We ran r²SCAN with HSE06 band edges on a Bi interstitial in Bi₂MgO₄ in C2/m and found that its (3+/-) CTL above the VBM is 2.51 eV and its (3+/-) CTL below the CBM is 0.72 eV. When an interstitial H atom in F₈Nb₂O in P2/c is calculated with HSE06 hybrid DFT, the (+/0) CTL above the VBM is 5.03 eV, the (+/0) CTL below the CBM is 1.35 eV, the (0/-) CTL above the VBM is 5.79 eV and the (0/-) CTL below the CBM is 0.59 eV. When a Zr interstitial in Ba₂O₁₆Zr₇ in R3̄ is calculated with HSE06 hybrid DFT (remark: further charges may be stable), the (4+/3+) CTL above the VBM is 3.76 eV, the (4+/3+) CTL below the CBM is 1.66 eV, the (3+/2+) CTL above the VBM is 4.39 eV, the (3+/2+) CTL below the CBM is 1.04 eV, the (2+/+) CTL above the VBM is 4.52 eV and the (2+/+) CTL below the CBM is 0.90 eV. When F replacing Se in Cd₄SeTe₃ in Pmm2 is calculated with r²SCAN+rVV10 with HSE06 band edges, the (+/-) CTL above the VBM is 1.08 eV and the (+/-) CTL below the CBM is 0.31 eV. We ran r²SCAN with HSE06 band edges on an O interstitial in Ca₂INaO₆ in P2₁/c and found that its (-/2-) CTL above the VBM is 4.04 eV and its (-/2-) CTL below the CBM is 0.85 eV. When a Ge-on-Pd antisite in GePdS₂Se in C2/m is calculated with HSE06 hybrid DFT (remark: further charges may be stable), the (+/0) CTL above the VBM is 0.62 eV and the (+/0) CTL below the CBM is 1.42 eV. We ran r²SCAN with HSE06 band edges on an interstitial As atom in β-Ga₂O₃ in C2/m (remark: further charges may be stable) and found that its (5+/3+) CTL above the VBM is 1.85 eV, its (5+/3+) CTL below the CBM is 2.32 eV, its (3+/+) CTL above the VBM is 2.79 eV and its (3+/+) CTL below the CBM is 1.39 eV. When Ba replacing Cs in CsNaO₃Ti in Cmcm is calculated with r²SCAN with HSE06 band edges (remark: further charges may be stable), the (+/0) CTL above the VBM is 4.17 eV and the (+/0) CTL below the CBM is 1.00 eV.